Simulation summary

Compound & System & Method & Remark & Isotropic ¹²⁵Te hyperfine coupling a [MHz] & Anisotropic ¹²⁵Te hyperfine constant b (A∥ = a + 2b) [MHz] \\
\hline
wurtzite zinc oxide & $\mathrm{Te_{O}}$ defect, charge +1, spin 1/2, about C1 symmetry, nucleus: Te with 4 Zn at 2.51 to 2.64 Å, part of the defect and with the most spin & DD-PBE0 on HSE06 geometries & the isotropic part lacks core polarization & 382 & -761 \\
diamond cubic silicon & $\mathrm{Te_{Si}}$-$\mathrm{V_{Si}}$ associate, charge 0, spin 1, about C3v symmetry, nucleus: Te with 3 Si at 2.60 Å, part of the defect, 3.53 Å from the atom with the most spin & DD-PBE0 on HSE06 geometries & the ground state is unsure; the isotropic part lacks core polarization & 95.1 & -3.59 \\